Computed values

- MgHg3O4 (space group C2, No. 5): r2SCAN+rVV10 net magnetic moment μ 0.0 Bohr magnetons per atom
- ZnMn3O4 (space group Pmm2, No. 25): r2SCAN+U enthalpy of formation -1.9 eV atom⁻¹